compound & symmetry & system & theory & remark & result \\
\hline
Sr$_{2}$TiRuO$_{6}$ & Fm-3m & bismuth incorporated on the ruthenium sublattice, 1 out of 4 & HISS & - & total spin moment per cell 7 μB; highest spin moment of any atom 1.815 μB \\
Rb$_{4}$AuICl$_{2}$ & P2/m & neutral iodine vacancy, periodic cell with 32 atoms & LDA & doubtful & total spin moment per cell 0.478 μB; highest spin moment of any atom 0.045 μB \\
ordered Zr$_{0.75}$Ti$_{0.25}$O$_{2}$ & P-43m & bismuth incorporated on the titanium sublattice, 1 out of 4 & r2SCAN+D3(BJ) & - & total spin moment per cell 1 μB; highest spin moment of any atom 0.159 μB \\
InSbCl6 & P312 & neutral Sb interstitial, 24-atom cell & r2SCAN+D3(BJ) & doubtful & total spin moment per cell 0.333 μB; highest spin moment of any atom 0.063 μB \\
tellurium(VI) oxide & R-3c & gallium incorporated on the tellurium sublattice, 1 out of 8 & vdW-DF2 & - & total spin moment per cell 3 μB; highest spin moment of any atom 0.316 μB \\
MnAu$_{2}$Al & P6$_{3}$/mmc & neutral oxygen at an interstitial site, periodic cell with 32 atoms & optB88-vdW & doubtful & total spin moment per cell 33.08 μB \\
ScZn$_{2}$SbO$_{6}$ & R3 & neutral antimony vacancy, periodic cell with 40 atoms & PBEsol+SOC & - & total spin moment per cell 4.999 μB; highest spin moment of any atom 0.577 μB; maximum absolute m$_{orb}$ over all atomic sites 0.009 μB \\
B4CuLi6O10 & P1, No. 1 & point defect v_O^0 (site 8 of 10), 42-site supercell & AM05 & - & total spin moment per cell 2 μB; highest spin moment of any atom 0.575 μB \\
K2H2FeOF5 & C2/c & Ca substituting for K, 1 in 8 & r2SCAN+rVV10 & - & total spin moment per cell 19 μB; highest spin moment of any atom 4.058 μB \\
copper zinc tin selenide & I-42m & iron incorporated on the copper sublattice, 1 out of 10 & r²SCAN & doubtful: the moment doesn't fit the electron count, so bands are partly filled on this k-mesh & total spin moment per cell 3.189 μB; highest spin moment of any atom 3.084 μB \\
Hg$_{3}$HfS$_{2}$Cl$_{6}$ & P2$_{1}$/c & tellurium incorporated on the chlorine sublattice (site 2 of 3), 1 out of 24 & r²SCAN & - & total spin moment per cell 1.005 μB; highest spin moment of any atom 0.407 μB \\
InGa$_{4}$NAs$_{4}$ & R3m & neutral gallium vacancy (site 1 of 4), periodic cell with 40 atoms & r2SCAN+D4 & doubtful & total spin moment per cell 0.192 μB; highest spin moment of any atom 0.036 μB \\
Bi4Ta2O11 & P-1 & P substituting for O (site 4 of 11), 1 in 22 & r2SCAN+D3(BJ) & - & total spin moment per cell 1 μB; highest spin moment of any atom 0.456 μB \\
cinnabar-type mercury(II) selenide & - & rhenium incorporated on the mercury sublattice, 1 out of 12 & BLYP & - & total spin moment per cell 1.003 μB; highest spin moment of any atom 0.793 μB \\
Mg$_{6}$S$_{5}$Se & C2/m & arsenic incorporated on the selenium sublattice, 1 out of 6 & GGA-PBEsol & - & total spin moment per cell 1 μB; highest spin moment of any atom 0.364 μB \\
3R-copper(I) gallium oxide & - & ruthenium incorporated on the gallium sublattice, Ru doping level: 25% & mBJ & - & total spin moment per cell 1 μB \\
BaRh2F12 & P-1 & neutral F vacancy (site 1 of 6), 30-atom cell & rVV10 & - & total spin moment per cell 7 μB; highest spin moment of any atom 0.970 μB \\
K$_{2}$MgH$_{4}$Cr$_{2}$O$_{10}$ & P-1 & tantalum incorporated on the chromium sublattice, 1 out of 6 & GGA-PBEsol & doubtful: the cell isn't fully relaxed & total spin moment per cell 1 μB; highest spin moment of any atom 0.275 μB \\
Hg6SSe5 & C2 & Sb substituting for Se (site 2 of 3), 1 in 15 & rVV10 & doubtful & total spin moment per cell 0.319 μB; highest spin moment of any atom 0.076 μB \\
Bi$_{6}$MoO$_{12}$ & R-3 & germanium incorporated on the bismuth sublattice, 1 out of 18 & GGA-PBEsol & - & total spin moment per cell 1 μB; highest spin moment of any atom 0.226 μB \\
In$_{2}$MnZr$_{2}$S$_{6}$ & C2/m & lead incorporated on the indium sublattice, 1 out of 6 & LDA & not the ground state & total spin moment per cell 14 μB; highest spin moment of any atom 4.154 μB \\
SiSSe & C2/m & bismuth incorporated on the silicon sublattice, 1 out of 12 & HLE16 & - & total spin moment per cell 0.995 μB; highest spin moment of any atom 0.258 μB \\
ilmenite-type zinc tin trioxide & - & chromium incorporated on the tin sublattice, 1 out of 8 & r²SCAN & - & total spin moment per cell 2 μB; highest spin moment of any atom 1.784 μB \\
MoOCl3 & P21/c & neutral O vacancy, 40-atom cell & LDA & doubtful: the moment doesn't fit the electron count, so bands are partly filled on this k-mesh & total spin moment per cell 9.811 μB; highest spin moment of any atom 2.272 μB \\